Calculated properties

Zr2AuZn in Cmmm / HSE06 / transverse speed of sound in a polycrystal 2.317 km/s / elastic Debye temperature 288.7 K
AgCuGa2Te3S in Cm / PBEsol / transverse speed of sound in a polycrystal 1.939 km/s / elastic Debye temperature 218.9 K